Relaxed structures from a DFT study of Cu on Bi's site in BiSbTe3 (P2/m)

They can include metastable forms and reference structures, such as a clean host or a free molecule. Learned potentials proposed many of the starting structures, and made any amorphous part.

A periodic cell (Bi9CuSb10Te30, charge -2), relaxed in r2SCAN+rVV10:
50
Lattice="-7.5259 8.6777 0.0044 5.0161 4.3389 10.3884 2.5098 8.6777 -10.3928" pbc="T T T"
Sb 1.338 10.833 -8.416
Bi -2.498 13.102 -8.392
Cu -2.49 17.394 -7.264
Te 0.114 8.676 -6.736
Te 3.759 10.805 -6.681
Te 0.092 13.002 -6.736
Te -3.753 15.268 -6.746
Te -1.218 6.504 -3.771
Te -1.233 10.841 -3.777
Te -1.216 15.148 -3.759
Te 2.425 8.683 -3.732
Te -5.119 13.013 -3.711
Te 2.435 13.004 -3.705
Sb -6.329 10.841 -2.057
Bi -2.484 17.304 -2.072
Sb 1.223 6.492 -2.016
Bi -2.515 8.678 -2.032
Sb 1.264 10.857 -2.024
Bi 5.139 13.018 -1.972
Sb 1.243 15.135 -2.04
Bi -2.565 12.905 -1.947
Te 0.018 4.325 -0.057
Te -3.815 6.556 -0.036
Te -7.467 8.654 -0.01
Te -0.001 8.66 -0.035
Te -3.783 10.788 0.005
Te 3.748 10.843 -0.032
Te 0.015 13.024 -0.048
Te -3.764 15.186 -0.026
Te 3.766 15.178 -0.036
Te -0.003 17.352 -0.022
Sb -1.318 10.816 1.944
Sb 6.374 10.903 1.934
Bi 2.469 4.284 2.018
Sb -1.295 6.552 1.956
Bi 2.504 8.696 2.012
Bi 2.501 13.025 1.99
Sb -1.237 15.209 1.96
Te -2.514 8.678 3.579
Te 1.179 6.5 3.71
Te 5.124 8.666 3.652
Te 1.208 10.849 3.716
Te -2.434 12.97 3.655
Te 1.212 15.214 3.712
Te 3.797 6.505 6.617
Te -3.718 10.833 6.598
Te -0.079 8.681 6.662
Te -0.082 13.012 6.654
Bi 2.435 8.746 8.428
Sb -1.268 10.829 8.352

A periodic cell (Bi9CuSb10Te30), relaxed in r2SCAN+rVV10:
50
Lattice="-7.5259 8.6777 0.0044 5.0161 4.3389 10.3884 2.5098 8.6777 -10.3928" pbc="T T T"
Sb 1.331 10.806 -8.458
Bi -2.499 13.058 -8.326
Te 0.113 8.66 -6.73
Te 0.112 12.974 -6.692
Te -3.75 15.273 -6.712
Te -1.224 6.532 -3.793
Te -1.254 10.8 -3.757
Te 2.417 12.992 -3.752
Te -1.207 15.196 -3.81
Te 2.44 8.69 -3.723
Te -5.11 13.044 -3.725
Sb 1.24 15.126 -2.068
Bi -2.474 17.294 -2.051
Sb 1.25 6.498 -2.032
Bi -2.543 8.65 -1.994
Sb 1.241 10.83 -2.014
Sb -6.306 10.862 -1.999
Bi -2.539 12.93 -1.987
Bi 5.065 12.986 -1.969
Te -0.024 4.335 -0.059
Te 3.757 6.518 -0.021
Te -0.012 8.685 -0.001
Te -3.783 10.847 -0.044
Te 3.744 10.84 -0.015
Te 0.002 13.028 -0.036
Te 3.733 15.191 -0.042
Te 0.014 17.34 0
Te -3.971 6.84 0.362
Bi 2.467 4.259 2.01
Sb -1.31 6.543 2.039
Sb -1.277 10.835 2.001
Sb 6.354 10.861 1.976
Bi 2.506 13.02 2.009
Sb -1.236 15.204 2.018
Bi 2.469 8.641 2.053
Cu -4.878 8.434 2.374
Te 1.396 1.809 3.427
Te -2.557 8.697 3.6
Te 5.114 8.692 3.682
Te -2.477 12.997 3.699
Te 1.189 6.452 3.779
Te 1.164 10.837 3.75
Te 1.193 15.166 3.774
Te 3.762 6.566 6.615
Te -0.105 8.686 6.645
Te -3.683 10.85 6.628
Te -0.108 13.029 6.675
Bi 2.494 8.697 8.307
Sb -1.285 10.849 8.385
Te -2.517 13.01 10.331

A periodic cell (Bi9CuSb10Te30, atomic moments summing to 1.3 μB), relaxed in r2SCAN+rVV10:
50
Lattice="-7.5259 8.6777 0.0044 5.0161 4.3389 10.3884 2.5098 8.6777 -10.3928" pbc="T T T"
Sb 1.342 10.819 -8.42
Bi -2.498 13.074 -8.358
Te -3.745 15.345 -6.791
Te 0.108 8.675 -6.722
Te 0.108 12.986 -6.69
Te -1.219 6.529 -3.782
Te -1.252 10.825 -3.769
Te 2.425 12.965 -3.755
Te -1.208 15.18 -3.785
Te 2.436 8.677 -3.74
Te -5.107 13.04 -3.712
Sb 1.244 15.11 -2.06
Bi -2.474 17.317 -2.052
Sb 1.245 6.495 -2.023
Bi -2.531 8.657 -2.009
Sb 1.244 10.811 -2.042
Sb -6.308 10.872 -1.974
Bi -2.535 12.946 -1.976
Bi 5.083 12.998 -1.971
Te -0.01 4.356 -0.04
Te 3.757 6.511 -0.012
Te -0.007 8.666 0.007
Te -3.781 10.838 0.003
Te 3.727 10.835 -0.027
Te 0.002 13.022 -0.025
Te 3.745 15.201 -0.029
Te 0.009 17.34 -0.007
Te -3.947 6.836 0.3
Sb 6.336 10.882 1.947
Bi 2.477 4.279 2.008
Sb -1.291 6.551 2.048
Sb -1.268 10.828 2.004
Bi 2.503 13.039 2.02
Sb -1.242 15.201 1.99
Bi 2.483 8.667 2.056
Cu -4.826 8.499 2.356
Te 1.402 1.839 3.479
Te -2.522 8.693 3.617
Te 5.126 8.691 3.669
Te -2.455 12.994 3.685
Te 1.188 6.467 3.785
Te 1.2 10.846 3.761
Te 1.2 15.197 3.758
Te 3.765 6.58 6.636
Te -3.697 10.854 6.625
Te -0.099 8.696 6.668
Te -0.109 13.043 6.698
Bi 2.479 8.704 8.344
Sb -1.282 10.852 8.401
Te -2.511 13.013 10.336

A periodic cell (Bi9CuSb10Te30, charge -1, atomic moments summing to 0.7 μB), relaxed in r2SCAN+rVV10 with forces of up to 0.11 eV/Å left:
50
Lattice="-7.5259 8.6777 0.0044 5.0161 4.3389 10.3884 2.5098 8.6777 -10.3928" pbc="T T T"
Sb 1.347 10.804 -8.454
Bi -2.498 13.061 -8.341
Te 0.111 8.665 -6.733
Te 0.108 12.975 -6.698
Te -3.752 15.277 -6.738
Te -1.229 6.526 -3.776
Te -1.255 10.807 -3.75
Te -1.21 15.184 -3.795
Te 2.434 8.688 -3.722
Te -5.117 13.038 -3.712
Te 2.429 12.978 -3.74
Sb 1.241 15.124 -2.059
Bi -2.475 17.297 -2.052
Sb 1.243 6.501 -2.022
Bi -2.545 8.654 -1.991
Sb 1.245 10.834 -2.013
Sb -6.311 10.864 -1.989
Bi -2.545 12.93 -1.978
Bi 5.075 12.988 -1.954
Te -0.018 4.342 -0.05
Te 3.756 6.515 -0.021
Te -0.014 8.676 -0.002
Te -3.783 10.845 -0.037
Te 3.737 10.837 -0.016
Te 0.002 13.028 -0.04
Te 3.739 15.196 -0.037
Te 0.009 17.334 -0.007
Te -3.964 6.822 0.308
Bi 2.466 4.259 2.01
Sb -1.31 6.541 2.024
Bi 2.472 8.647 2.044
Sb -1.283 10.824 1.985
Sb 6.352 10.861 1.972
Bi 2.507 13.023 2
Sb -1.235 15.197 1.999
Cu -4.875 8.433 2.366
Te 1.404 1.823 3.44
Te -2.554 8.693 3.582
Te 5.109 8.682 3.675
Te 1.181 10.844 3.736
Te -2.468 12.991 3.684
Te 1.188 6.462 3.765
Te 1.198 15.181 3.76
Te 3.75 6.567 6.643
Te -3.7 10.851 6.631
Te -0.102 8.697 6.661
Te -0.108 13.03 6.687
Bi 2.474 8.708 8.34
Sb -1.28 10.851 8.397
Te -2.506 13.007 10.349

A periodic cell (Bi9CuSb10Te30, charge -1, atomic moments summing to 0.7 μB), relaxed in r2SCAN+rVV10 with forces of up to 0.11 eV/Å left:
50
Lattice="-7.5259 8.6777 0.0044 5.0161 4.3389 10.3884 2.5098 8.6777 -10.3928" pbc="T T T"
Sb 1.331 10.815 -8.437
Bi -2.506 13.067 -8.344
Te 0.101 8.67 -6.721
Te 0.1 12.996 -6.691
Te -3.757 15.288 -6.74
Te -1.241 6.518 -3.758
Te -1.257 10.835 -3.761
Te -1.234 15.18 -3.779
Te 2.415 8.693 -3.715
Te -5.129 13.041 -3.704
Te 2.419 12.993 -3.733
Bi -2.49 17.311 -2.054
Sb 1.226 6.507 -2.008
Bi -2.541 8.677 -2.009
Sb -6.335 10.866 -2.006
Sb 1.242 10.851 -2.007
Bi -2.559 12.925 -1.958
Bi 5.08 13.007 -1.969
Sb 1.229 15.136 -2.039
Te -0.011 4.335 -0.036
Te 3.75 6.522 -0.012
Te -0.019 8.684 -0.002
Te -3.799 10.823 0.001
Te 3.72 10.847 -0.01
Te -0.004 13.037 -0.028
Te 3.724 15.182 -0.028
Te -0.008 17.343 -0.002
Te -3.921 6.721 0.19
Bi 2.468 4.273 2.014
Sb -1.291 6.545 2.024
Bi 2.474 8.669 2.042
Sb -1.298 10.835 1.984
Sb 6.344 10.878 1.967
Bi 2.492 13.024 2.019
Sb -1.251 15.205 2.014
Cu -4.873 8.482 2.486
Te 1.368 1.876 3.474
Te -2.535 8.685 3.59
Te 5.103 8.688 3.686
Te 1.17 10.845 3.747
Te -2.474 12.991 3.7
Te 1.176 6.475 3.766
Te 1.19 15.192 3.767
Te -3.719 10.853 6.621
Te 3.744 6.58 6.656
Te -0.108 8.702 6.686
Te -0.117 13.03 6.68
Bi 2.436 8.755 8.427
Sb -1.288 10.855 8.405
Te -2.51 13.012 10.369

A periodic cell (Bi9CuSb10Te30, charge -1, atomic moments summing to 0.7 μB), relaxed in r2SCAN+rVV10 with forces of up to 0.16 eV/Å left:
50
Lattice="-7.5259 8.6777 0.0044 5.0161 4.3389 10.3884 2.5098 8.6777 -10.3928" pbc="T T T"
Sb 1.35 10.808 -8.461
Bi -2.484 13.07 -8.348
Te -3.68 15.386 -6.825
Te 0.122 8.676 -6.728
Te 0.123 12.978 -6.695
Te -1.217 6.519 -3.762
Te -1.233 15.155 -3.752
Te 2.432 8.696 -3.706
Te -1.245 10.832 -3.744
Te 2.443 12.976 -3.72
Te -5.1 13.062 -3.697
Sb 1.242 6.516 -1.994
Bi -2.519 8.663 -2.007
Sb 1.252 10.838 -1.993
Sb -6.301 10.877 -1.989
Bi 5.091 12.985 -1.952
Sb 1.243 15.122 -2.03
Bi -2.482 17.313 -2.033
Bi -2.543 12.926 -1.947
Te -0.007 4.34 -0.05
Te 3.762 6.516 0
Te -0.006 8.68 0.012
Te -3.807 10.772 0.037
Te 3.738 10.844 -0.001
Te 0.002 13.025 -0.011
Te 3.749 15.188 -0.029
Te 0.012 17.331 0.004
Te -3.923 6.774 0.233
Bi 2.485 4.275 2
Sb -1.279 6.545 2.044
Sb -1.273 10.819 2.026
Sb 6.369 10.879 1.967
Bi 2.508 13.031 2.025
Sb -1.229 15.203 2.009
Cu -4.887 8.574 2.087
Bi 2.491 8.662 2.058
Te 1.413 1.833 3.428
Te -2.561 8.681 3.564
Te 5.13 8.694 3.687
Te -2.462 12.989 3.701
Te 1.19 6.469 3.776
Te 1.2 10.844 3.766
Te 1.206 15.203 3.77
Te 3.766 6.554 6.646
Te -3.71 10.84 6.636
Te -0.11 8.682 6.678
Te -0.1 13.024 6.694
Bi 2.476 8.696 8.35
Sb -1.274 10.85 8.401
Te -2.481 13.008 10.359

A periodic cell (Bi19CuSb20Te60, charge -2), relaxed in r2SCAN+rVV10:
100
Lattice="10.0357 4.3389 -10.3972 -2.5098 13.0166 10.3928 12.5419 4.3389 10.384" pbc="T T T"
Te 7.621 4.353 -6.683
Te 11.249 6.461 -6.657
Te 9.966 4.337 -3.686
Te 6.336 6.487 -3.731
Te 13.862 6.511 -3.749
Te 9.956 8.686 -3.684
Sb 8.731 6.495 -1.989
Sb 16.325 6.547 -2.002
Bi 12.553 8.716 -2.039
Sb 8.767 10.836 -1.997
Bi 4.962 4.244 -1.907
Te 3.718 2.109 0.021
Te 7.525 4.346 -0.001
Te 3.755 6.508 0.009
Te 11.288 6.513 0.029
Te 7.519 8.672 0.02
Te 15.051 8.685 0.017
Te 11.281 10.849 0.015
Te 18.81 10.854 0.004
Te 7.524 13.021 0.014
Te 15.051 13.014 0.003
Bi 10.004 4.332 2.04
Sb 6.266 6.49 2.008
Sb 13.799 6.515 1.99
Bi 10.015 8.694 2.048
Bi 17.564 8.679 2.031
Sb 21.404 10.813 2.004
Sb 6.288 10.864 2.011
Sb 13.802 10.87 1.989
Bi 17.546 13.026 2.039
Bi 10.017 13.107 2.045
Sb 6.376 15.235 2.011
Sb 13.736 15.233 1.991
Bi 2.488 4.258 2.061
Bi 2.493 8.664 2.051
Cu 10.03 17.395 3.154
Te 12.502 17.362 3.639
Te 5.065 4.318 3.72
Te 5.084 8.676 3.709
Te 12.61 8.692 3.704
Te 5.113 13.043 3.702
Te 12.599 13.048 3.704
Te 20.146 13.007 3.689
Te 8.76 15.276 3.726
Te 1.186 6.489 3.761
Te 8.695 6.508 3.771
Te 16.243 6.522 3.765
Te 8.714 10.887 3.765
Te 16.233 10.857 3.762
Te 16.202 15.199 3.752
Te 11.351 10.847 6.639
Te 11.358 15.201 6.646
Te 18.879 15.173 6.636
Te 7.485 4.331 6.736
Te 3.825 6.52 6.661
Te 11.358 6.492 6.656
Te -0.074 8.681 6.732
Te 7.449 8.669 6.699
Te 14.98 8.668 6.717
Te 3.818 10.838 6.654
Te 7.451 13.015 6.702
Te 14.98 13.02 6.703
Te 3.818 15.187 6.658
Te 14.98 17.358 6.704
Sb 6.25 6.501 8.397
Sb 13.786 6.496 8.421
Bi 10.037 8.67 8.375
Sb 13.783 10.838 8.405
Sb -1.264 10.853 8.436
Sb 6.246 10.85 8.404
Bi 2.498 13.016 8.388
Bi 10.04 13.028 8.367
Bi 17.573 12.98 8.364
Sb 6.246 15.188 8.4
Sb 13.79 15.198 8.411
Bi 10.05 17.388 8.377
Bi 17.571 17.353 8.361
Bi 10.156 4.342 8.481
Bi 2.461 8.766 8.472
Te 12.546 8.68 10.386
Te 8.774 10.849 10.396
Te 1.215 10.912 10.413
Te -2.428 13.024 10.426
Te 5.01 13.017 10.395
Te 12.541 13.02 10.396
Te 8.774 15.19 10.402
Te 16.306 15.187 10.407
Te 12.542 17.359 10.416
Te 16.299 19.528 10.394
Sb 11.291 10.834 12.404
Bi 7.495 13.021 12.439
Sb 3.688 15.142 12.409
Sb 11.297 15.194 12.378
Bi 15.065 17.36 12.433
Te 10.097 13.017 14.093
Te 10.098 17.359 14.09
Te 6.164 15.18 14.154
Te 13.722 15.19 14.155
Te 8.851 15.187 17.055
Te 12.463 17.35 17.085

A periodic cell (Bi9CuSb10Te30, charge -1, net moment 1 μB), relaxed in HSE06 with forces of up to 0.13 eV/Å left:
50
Lattice="-7.5259 8.6777 0.0044 5.0161 4.3389 10.3884 2.5098 8.6777 -10.3928" pbc="T T T"
Sb 1.337 10.813 -8.448
Bi -2.498 13.073 -8.348
Te 0.125 8.657 -6.764
Te 0.104 13.001 -6.727
Te -3.776 15.24 -6.748
Te -1.196 15.199 -3.76
Te -1.227 6.517 -3.739
Te 2.421 8.68 -3.69
Te -1.258 10.802 -3.726
Te -5.142 13.027 -3.68
Te 2.394 12.997 -3.707
Sb 1.238 15.123 -2.052
Sb 1.24 6.49 -2.022
Bi -2.543 8.656 -1.991
Sb 1.251 10.836 -2.02
Sb -6.32 10.867 -1.985
Bi -2.548 12.921 -1.971
Bi -2.472 17.29 -2.042
Bi 5.079 12.993 -1.938
Te -3.766 10.867 -0.056
Te -0.005 4.336 -0.048
Te 3.757 6.519 -0.034
Te -0.016 8.68 -0.006
Te 3.733 10.84 -0.028
Te 0.007 13.034 -0.049
Te 3.73 15.183 -0.039
Te 0.005 17.339 -0.006
Te -3.944 6.782 0.265
Bi 2.465 4.262 2.007
Sb -1.313 6.554 2.016
Bi 2.472 8.645 2.028
Sb -1.278 10.817 1.99
Sb 6.357 10.851 1.975
Bi 2.511 13.017 1.985
Sb -1.24 15.201 1.996
Cu -4.865 8.427 2.382
Te 1.362 1.87 3.415
Te -2.499 8.69 3.578
Te 5.11 8.674 3.649
Te 1.182 6.47 3.726
Te 1.184 10.839 3.703
Te -2.461 12.979 3.657
Te 1.19 15.169 3.715
Te 3.752 6.581 6.681
Te -0.08 8.704 6.698
Te -3.68 10.854 6.672
Te -0.118 13.034 6.714
Bi 2.475 8.708 8.371
Sb -1.272 10.843 8.387
Te 5.001 4.332 10.342

A periodic cell (Bi9CuSb10Te30, charge -2), relaxed in HSE06:
50
Lattice="-7.5259 8.6777 0.0044 5.0161 4.3389 10.3884 2.5098 8.6777 -10.3928" pbc="T T T"
Sb 1.333 10.843 -8.412
Bi -2.496 13.096 -8.4
Cu -2.494 17.406 -7.266
Te 0.124 8.683 -6.77
Te 0.091 13.01 -6.767
Te -3.772 15.24 -6.772
Te 3.724 10.847 -6.691
Te -1.213 6.504 -3.73
Te 2.423 8.684 -3.701
Te -1.232 10.837 -3.74
Te -5.134 13 -3.676
Te 2.417 13.003 -3.675
Te -1.205 15.158 -3.724
Sb -6.332 10.842 -2.06
Bi -2.482 17.296 -2.06
Sb 1.222 6.489 -2.012
Bi -2.509 8.679 -2.029
Sb 1.271 10.854 -2.026
Bi 5.147 13.019 -1.951
Sb 1.242 15.123 -2.038
Bi -2.566 12.901 -1.936
Te 0.024 4.324 -0.062
Te 0.021 13.025 -0.059
Te -3.801 6.529 -0.05
Te -0.001 8.657 -0.033
Te -3.758 10.816 -0.008
Te 3.736 10.841 -0.036
Te -3.761 15.185 -0.032
Te 3.763 15.173 -0.043
Te -0.004 17.356 -0.018
Sb -1.324 10.82 1.94
Sb 6.374 10.905 1.927
Bi 2.461 4.29 2.008
Sb -1.29 6.559 1.953
Bi 2.508 8.699 2
Bi 2.501 13.021 1.976
Sb -1.242 15.213 1.96
Te -2.476 8.68 3.554
Te 5.12 8.654 3.622
Te -2.438 12.964 3.623
Te 1.17 6.505 3.666
Te 1.213 10.849 3.679
Te 1.202 15.207 3.673
Te -3.706 10.834 6.644
Te 3.819 6.491 6.652
Te -0.069 8.69 6.699
Te -0.082 13.013 6.684
Sb -1.263 10.825 8.348
Bi 2.429 8.745 8.447
Te -2.479 12.99 10.372

A periodic cell (Bi9CuSb10Te30, charge -1, net moment 1 μB), relaxed in HSE06:
50
Lattice="-7.5259 8.6777 0.0044 5.0161 4.3389 10.3884 2.5098 8.6777 -10.3928" pbc="T T T"
Sb 1.331 10.84 -8.405
Bi -2.505 13.102 -8.388
Cu -2.483 17.391 -7.235
Te 0.123 8.675 -6.757
Te 0.092 13.008 -6.763
Te -3.775 15.234 -6.759
Te 3.732 10.83 -6.695
Te -1.227 10.842 -3.754
Te -1.212 6.508 -3.747
Te 2.425 8.679 -3.712
Te -5.133 12.999 -3.683
Te 2.414 13.006 -3.699
Te -1.203 15.168 -3.746
Sb -6.325 10.835 -2.056
Sb 1.246 15.126 -2.053
Bi -2.476 17.303 -2.072
Sb 1.226 6.483 -2.019
Bi -2.505 8.679 -2.041
Sb 1.269 10.85 -2.036
Bi 5.142 13.017 -1.975
Bi -2.554 12.905 -1.949
Te 0.022 4.316 -0.057
Te 0.019 13.025 -0.05
Te -3.806 6.528 -0.046
Te -0.006 8.663 -0.035
Te -3.752 10.825 -0.013
Te 3.738 10.84 -0.035
Te -3.761 15.191 -0.032
Te 3.758 15.168 -0.039
Te 0 17.356 -0.022
Sb 6.373 10.905 1.933
Bi 2.46 4.282 2.016
Sb -1.3 6.569 1.966
Bi 2.496 8.695 2.01
Sb -1.323 10.831 1.965
Bi 2.499 13.02 1.996
Sb -1.238 15.217 1.969
Te -2.474 8.68 3.58
Te 5.117 8.661 3.628
Te -2.439 12.976 3.639
Te 1.166 6.495 3.678
Te 1.196 10.84 3.699
Te 1.2 15.2 3.69
Te 3.819 6.511 6.647
Te -3.705 10.838 6.618
Te -0.063 8.683 6.691
Te -0.088 13.014 6.67
Sb -1.266 10.827 8.341
Bi 2.447 8.75 8.437
Te -2.491 12.984 10.352

A periodic cell (Bi9CuSb10Te30), relaxed in HSE06:
50
Lattice="-7.5259 8.6777 0.0044 5.0161 4.3389 10.3884 2.5098 8.6777 -10.3928" pbc="T T T"
Sb 1.325 10.814 -8.445
Bi -2.501 13.07 -8.327
Te 0.127 8.651 -6.749
Te 0.11 13 -6.712
Te -3.775 15.23 -6.714
Te -1.222 6.526 -3.763
Te -1.194 15.208 -3.786
Te 2.431 8.682 -3.699
Te -1.253 10.796 -3.734
Te -5.135 13.032 -3.701
Te 2.388 13.007 -3.728
Sb 1.243 15.123 -2.073
Sb 1.249 6.487 -2.036
Bi -2.541 8.653 -1.998
Sb 1.25 10.83 -2.021
Sb -6.316 10.867 -1.997
Bi -2.542 12.922 -1.983
Bi 5.07 12.993 -1.952
Bi -2.467 17.286 -2.047
Te -0.016 4.331 -0.057
Te -3.769 10.872 -0.073
Te 3.757 6.526 -0.036
Te -0.014 8.691 -0.006
Te 3.745 10.844 -0.025
Te 0.007 13.031 -0.043
Te 3.724 15.178 -0.046
Te 0.008 17.347 0.003
Te -3.964 6.823 0.339
Bi 2.462 4.258 2.012
Sb -1.321 6.559 2.034
Bi 2.466 8.637 2.04
Sb -1.279 10.827 2.01
Sb 6.355 10.846 1.987
Bi 2.513 13.015 1.996
Sb -1.241 15.206 2.018
Cu -4.869 8.426 2.402
Te 1.36 1.851 3.406
Te -2.504 8.691 3.608
Te 1.189 6.458 3.744
Te 5.109 8.683 3.666
Te 1.166 10.83 3.721
Te -2.473 12.982 3.68
Te 1.191 15.155 3.739
Te 3.759 6.582 6.642
Te -0.085 8.692 6.666
Te -3.663 10.855 6.661
Te -0.115 13.042 6.694
Bi 2.499 8.696 8.324
Sb -1.272 10.843 8.368
Te 4.99 4.332 10.319

A periodic cell (Bi9CuSb10Te30, charge -1, net moment 1 μB), relaxed in DD-RSH-CAM:
50
Lattice="-7.5259 8.6777 0.0044 5.0161 4.3389 10.3884 2.5098 8.6777 -10.3928" pbc="T T T"
Sb 1.317 10.846 -8.381
Bi -2.518 13.084 -8.372
Te 0.126 8.68 -6.734
Te 3.723 10.828 -6.681
Te 0.082 13.009 -6.721
Te -3.801 15.208 -6.726
Te -1.213 6.5 -3.771
Te -1.241 10.837 -3.781
Te -1.227 15.145 -3.765
Te 2.423 8.677 -3.74
Te -5.136 12.988 -3.712
Te 2.416 12.999 -3.72
Bi -2.502 8.67 -2.059
Sb -6.334 10.848 -2.09
Sb 1.241 15.106 -2.054
Bi -2.494 17.297 -2.087
Sb 1.212 6.479 -2.013
Sb 1.268 10.842 -2.044
Bi -2.553 12.908 -1.956
Bi 5.123 13.012 -1.98
Te 0.031 4.314 -0.07
Te -0.008 8.644 -0.05
Te 0.023 13.016 -0.064
Te 3.743 15.164 -0.058
Te -3.83 6.541 -0.026
Te -3.754 10.805 0.008
Te 3.728 10.83 -0.045
Te -3.763 15.182 -0.031
Te -0.018 17.344 -0.007
Te 0.008 21.648 -0.018
Sb 6.375 10.896 1.92
Bi 2.453 4.285 2.021
Sb -1.286 6.567 1.983
Bi 2.508 8.695 2.033
Sb -1.332 10.821 1.971
Bi 2.5 13.013 2.022
Sb -1.255 15.211 1.974
Cu -4.99 8.692 2.962
Te -2.446 8.674 3.612
Te 1.168 6.494 3.72
Te 5.108 8.636 3.661
Te 1.225 10.839 3.742
Te -2.456 12.948 3.667
Te 1.192 15.18 3.728
Te 3.796 6.51 6.627
Te -3.722 10.836 6.59
Te -0.092 13.006 6.641
Te -0.057 8.68 6.665
Sb -1.264 10.822 8.32
Bi 2.434 8.74 8.44

A periodic cell (Bi9CuSb10Te30, charge -2), relaxed in DD-RSH-CAM:
50
Lattice="-7.5259 8.6777 0.0044 5.0161 4.3389 10.3884 2.5098 8.6777 -10.3928" pbc="T T T"
Sb 1.334 10.843 -8.41
Bi -2.499 13.094 -8.387
Cu -2.494 17.405 -7.281
Te 0.128 8.678 -6.745
Te 0.093 13.008 -6.742
Te -3.793 15.208 -6.727
Te 3.707 10.876 -6.649
Te -1.218 6.504 -3.76
Te -1.233 10.84 -3.772
Te -1.206 15.159 -3.754
Te 2.42 8.685 -3.728
Te -5.137 13.003 -3.705
Te 2.417 13.008 -3.701
Sb -6.331 10.843 -2.063
Bi -2.486 17.3 -2.07
Sb 1.224 6.489 -2.019
Bi -2.514 8.679 -2.039
Sb 1.269 10.856 -2.03
Bi -2.566 12.907 -1.952
Bi 5.134 13.018 -1.967
Sb 1.246 15.131 -2.042
Te 0.024 4.325 -0.061
Te 0.021 13.025 -0.058
Te -3.809 6.542 -0.043
Te -7.487 8.653 -0.013
Te -0.001 8.659 -0.036
Te -3.768 10.806 -0.004
Te 3.739 10.839 -0.037
Te -3.762 15.184 -0.031
Te 3.763 15.175 -0.04
Te -0.003 17.355 -0.019
Sb -1.314 10.817 1.942
Sb 6.372 10.895 1.933
Bi 2.464 4.29 2.021
Sb -1.283 6.557 1.957
Bi 2.508 8.698 2.013
Bi 2.506 13.02 1.99
Sb -1.242 15.207 1.965
Te -2.434 8.678 3.585
Te 5.119 8.652 3.646
Te -2.434 12.96 3.649
Te 1.179 6.505 3.698
Te 1.219 10.852 3.709
Te 1.206 15.202 3.703
Te 3.81 6.493 6.62
Te -3.712 10.834 6.61
Te -0.071 8.69 6.671
Te -0.087 13.018 6.657
Sb -1.262 10.828 8.346
Bi 2.431 8.741 8.432

A periodic cell (Bi9CuSb10Te30, charge -1, net moment 1 μB), relaxed in DD-RSH-CAM:
50
Lattice="-7.5259 8.6777 0.0044 5.0161 4.3389 10.3884 2.5098 8.6777 -10.3928" pbc="T T T"
Sb 1.321 10.849 -8.396
Bi -2.504 13.09 -8.377
Cu -2.486 17.386 -7.246
Te 0.133 8.674 -6.728
Te 0.09 13.013 -6.731
Te -3.811 15.197 -6.705
Te 3.704 10.858 -6.643
Te -1.215 6.506 -3.77
Te -1.23 10.846 -3.783
Te -1.208 15.163 -3.765
Te 2.422 8.682 -3.738
Te -5.137 13 -3.706
Te 2.42 13.009 -3.72
Bi -2.508 8.681 -2.061
Sb -6.325 10.841 -2.068
Sb 1.25 15.125 -2.066
Bi -2.483 17.306 -2.09
Sb 1.229 6.484 -2.028
Sb 1.272 10.854 -2.048
Bi -2.557 12.911 -1.965
Bi 5.13 13.02 -1.989
Te 0.028 4.316 -0.061
Te 0.023 13.028 -0.06
Te 3.756 15.164 -0.053
Te -3.815 6.544 -0.035
Te -0.005 8.66 -0.041
Te -3.754 10.82 -0.011
Te 3.735 10.837 -0.043
Te -3.76 15.192 -0.039
Te -0.005 17.356 -0.024
Sb 6.364 10.895 1.937
Bi 2.462 4.288 2.028
Sb -1.287 6.57 1.974
Bi 2.504 8.694 2.021
Sb -1.311 10.829 1.968
Bi 2.51 13.019 2.004
Sb -1.245 15.212 1.974
Te -2.425 8.681 3.62
Te 1.177 6.498 3.709
Te 5.117 8.654 3.652
Te 1.213 10.845 3.728
Te -2.438 12.966 3.667
Te 1.201 15.19 3.716
Te 3.813 6.508 6.62
Te -3.71 10.845 6.594
Te -0.089 13.02 6.645
Te -0.055 8.685 6.668
Sb -1.262 10.829 8.33
Bi 2.442 8.745 8.427
Te -2.488 12.985 10.358

A periodic cell (Bi9CuSb10Te30), relaxed in DD-RSH-CAM with forces of up to 0.19 eV/Å left:
50
Lattice="-7.5259 8.6777 0.0044 5.0161 4.3389 10.3884 2.5098 8.6777 -10.3928" pbc="T T T"
Sb 1.335 10.834 -8.385
Bi -2.519 13.06 -8.321
Te 3.796 10.666 -6.826
Te 0.12 8.647 -6.721
Te 0.085 13.023 -6.684
Te -3.801 15.21 -6.72
Te -1.224 6.519 -3.772
Te -1.247 10.832 -3.796
Te 2.437 12.998 -3.75
Te -1.223 15.165 -3.806
Te 2.429 8.665 -3.748
Te -5.15 12.997 -3.696
Bi -2.526 8.681 -2.052
Sb 1.267 10.826 -2.056
Sb 1.251 15.102 -2.07
Bi -2.464 17.292 -2.097
Sb 1.237 6.486 -2.035
Sb -6.333 10.867 -1.984
Bi -2.542 12.914 -1.988
Bi 5.095 13.025 -1.974
Te 0.023 13.028 -0.072
Te 3.713 15.17 -0.061
Te 0.018 4.329 -0.03
Te -0.018 8.675 -0.026
Te -3.758 10.842 -0.01
Te 3.72 10.822 -0.044
Te 7.509 12.997 -0.015
Te -3.757 15.195 -0.039
Te -0.003 17.342 -0.012
Te -3.881 6.655 0.134
Bi 2.456 4.274 2.044
Sb -1.307 6.582 2.033
Bi 2.477 8.656 2.029
Sb -1.286 10.827 2.033
Sb 6.35 10.839 1.97
Bi 2.522 13.004 2.009
Sb -1.243 15.191 1.983
Cu -4.912 8.456 2.441
Te -2.497 8.692 3.619
Te 5.099 8.638 3.664
Te -2.451 12.98 3.708
Te 1.195 15.15 3.747
Te 1.179 6.48 3.76
Te 1.206 10.828 3.752
Te -3.691 10.866 6.602
Te 3.76 6.593 6.688
Te -0.046 8.723 6.677
Te -0.116 13.045 6.663
Sb -1.273 10.85 8.337
Bi 2.448 8.783 8.441
